Simulation summary

DFT (PBE) predicts that gallium(III) antimonide in P4/mmm has a density of states within about 0.2 eV of the Fermi energy of 0.414 states/eV per atom.
RPBE predicts that Sn3C2Ge in I-4m2 (-0.75% uniaxial strain along [110]) has a density of states within about 0.2 eV of the Fermi energy of 0.134 states/eV per atom, a strain energy per atom of 0.422 meV/atom and a tension-positive uniaxial stress of -0.683 GPa.
revPBE gives Heusler MnNi<sub>2</sub>Si a density of states within about 0.2 eV of the Fermi energy of 0.645 states/eV per atom, an avg. Fermi velocity v<sub>F</sub> of 4.193 10⁵ m/s, a spin polarization P close to the Fermi level of -25.93 % and a largest on-site spin moment of 3.361 Bohr magnetons.
revTPSS gives Hg<sub>5</sub>STe<sub>4</sub> in I4/mmm (on the lattice of Pb5STe4) a density of states within about 0.2 eV of the Fermi energy of 0.688 states/eV per atom.
DFT (PBEsol) gives InNi<sub>2</sub>Ag<sub>3</sub> in P-6m2 (+1% biaxial strain in the (0001) plane) a density of states within about 0.2 eV of the Fermi energy of 0.606 states/eV per atom and a mean biaxial stress (tension positive) of 1.828 GPa.
SCAN gives NiAs-type PtSb a density of states within about 0.2 eV of the Fermi energy of 0.445 states/eV per atom and an avg. Fermi velocity v<sub>F</sub> of 7.575 10⁵ m/s.
DFT (PBE) predicts that Sn<sub>2</sub>AgLi in P-3m1 (on the lattice of LiCuSn2) has a density of states within about 0.2 eV of the Fermi energy of 0.398 states/eV per atom and an avg. Fermi velocity v<sub>F</sub> of 10.05 10⁵ m/s.
DFT (PBE) gives hcp aluminium in P6<sub>3</sub>/mmc a density of states within about 0.2 eV of the Fermi energy of 0.413 states/eV per atom and an avg. Fermi velocity v<sub>F</sub> of 15.15 10⁵ m/s.
DFT (PBEsol) predicts that TiNb in Pm-3m has a density of states within about 0.2 eV of the Fermi energy of 1.909 states/eV per atom and an avg. Fermi velocity v<sub>F</sub> of 3.987 10⁵ m/s.
DFT (PBEsol) predicts that Ir<sub>4</sub>HfSc in F-43m has a density of states within about 0.2 eV of the Fermi energy of 0.696 states/eV per atom.
AM05 predicts that nickel disilicide in Fm-3m (+3% biaxial strain in the (001) plane) has a density of states within about 0.2 eV of the Fermi energy of 0.294 states/eV per atom, an avg. Fermi velocity v<sub>F</sub> of 6.541 10⁵ m/s, a strain energy per atom of 10.54 meV/atom and a mean biaxial stress (tension positive) of 4.223 GPa.
DFT (PBEsol) predicts that TaZrPb<sub>2</sub>O<sub>6</sub> in P4/mmm has a density of states within about 0.2 eV of the Fermi energy of 0.324 states/eV per atom.
AM05 predicts that ZnPbH<sub>4</sub> in P4/mmm (remark: doubtful: it relaxed to a cell whose proportions differ from the given one's by over 8%) has a density of states within about 0.2 eV of the Fermi energy of 0.163 states/eV per atom.
DFT (PBEsol) predicts that a sheet of Mo3Nb2VS12 (+3% biaxial strain in its plane) has a density of states within about 0.2 eV of the Fermi energy of 0.428 states/eV per atom.
DFT (PBEsol) predicts that Co<sub>3</sub>GeSnS<sub>2</sub> in R-3m has a density of states within about 0.2 eV of the Fermi energy of 0.598 states/eV per atom, a spin polarization P close to the Fermi level of 10.32 % and a largest on-site spin moment of 0.171 Bohr magnetons.
DFT (PBEsol) predicts that SiC in I-4m2 (remark: doubtful) has a density of states within about 0.2 eV of the Fermi energy of 0.224 states/eV per atom.